{"compound": "MgRu₄Si₃", "space_group": "P4/mmm", "method": "DFT-r2SCAN", "formation energy [eV atom⁻¹]": -0.58}
{"compound": "SrYbF5", "space_group": "C2/c", "method": "DFT-r2SCAN", "formation energy [eV atom⁻¹]": -4.20}
{"compound": "AuNZr₃", "space_group": "Cmcm", "method": "DFT-r2SCAN", "formation energy [eV atom⁻¹]": -1.15}
{"compound": "monoclinic GeP", "space_group": "C2/m", "method": "r2SCAN+rVV10", "formation energy [eV atom⁻¹]": -0.02, "expt.": "formation enthalpy = -21 kJ/mol (298.15 K)"}
{"compound": "Ca3GaP3", "space_group": "Cmce", "method": "DFT-r2SCAN", "formation energy [eV atom⁻¹]": -1.18}
{"compound": "BaCaO₆SbY", "space_group": "F4̄3m", "method": "DFT-r2SCAN", "formation energy [eV atom⁻¹]": -2.84}
{"compound": "Al₂CdGeO₆", "space_group": "C2/c", "method": "DFT-r2SCAN", "formation energy [eV atom⁻¹]": -2.42}
{"compound": "Co₂O₂₄P₆Ti₃W", "space_group": "R3", "method": "r2SCAN+U", "formation energy [eV atom⁻¹]": -2.53}
{"compound": "Mg2MnCo5B2", "space_group": "Pbam", "method": "DFT-r2SCAN", "formation energy [eV atom⁻¹]": -0.09}
{"compound": "Ta4RhC2", "space_group": "Cmcm", "method": "DFT-r2SCAN", "formation energy [eV atom⁻¹]": -0.62}
{"compound": "V₄W₃", "space_group": "I4/mmm", "method": "DFT-r2SCAN", "formation energy [eV atom⁻¹]": -0.06}
{"compound": "Ge₂LaMg₄", "space_group": "P4₂/mnm", "method": "DFT-r2SCAN", "formation energy [eV atom⁻¹]": -0.45}
{"compound": "Hf3Ni2Pd2As4", "space_group": "Pm", "method": "DFT-r2SCAN", "formation energy [eV atom⁻¹]": -0.81}
{"compound": "Ge₂Mn", "space_group": "C2/m", "method": "DFT-r2SCAN", "formation energy [eV atom⁻¹]": 0.10}
{"compound": "Ca₂Ga₄InPt₃", "space_group": "P4̄m2", "method": "DFT-r2SCAN", "formation energy [eV atom⁻¹]": -0.81}
{"compound": "MoNi2Pt", "space_group": "Pnma", "method": "DFT-r2SCAN", "formation energy [eV atom⁻¹]": -0.19}
{"compound": "Ru5Si3", "space_group": "Cm", "method": "DFT-r2SCAN", "formation energy [eV atom⁻¹]": -0.42}
{"compound": "Ge₂MnVY", "space_group": "I4̄m2", "method": "DFT-r2SCAN", "formation energy [eV atom⁻¹]": -0.61}
{"compound": "Cu₃F₅O", "space_group": "Pc", "method": "DFT-r2SCAN", "formation energy [eV atom⁻¹]": -1.54}
{"compound": "AgTaBr6", "space_group": "C2/m", "method": "r2SCAN+rVV10", "formation energy [eV atom⁻¹]": -0.85}
{"compound": "CdF₆LiRu", "space_group": "P3̄1c", "method": "DFT-r2SCAN", "formation energy [eV atom⁻¹]": -2.36}
{"compound": "F₁₂NiTa₂", "space_group": "P1̄", "method": "r2SCAN+U+rVV10", "formation energy [eV atom⁻¹]": -3.26}
{"compound": "AlMgY₄Zn₂", "space_group": "R3̄m", "method": "DFT-r2SCAN", "formation energy [eV atom⁻¹]": -0.32}
{"compound": "Bi₂Mg₆Pt", "space_group": "P6̄2m", "method": "DFT-r2SCAN", "formation energy [eV atom⁻¹]": -0.43}